{"formula": "monoclinic Ba3 S6 Sn1 Sr2", "sg": "C2", "xc": "HSE06 hybrid DFT", "excess enthalpy over a mechanical mixture of C2/m Ba5SnS6 and C2/m Sr5SnS6 [meV/atom]": 6.572}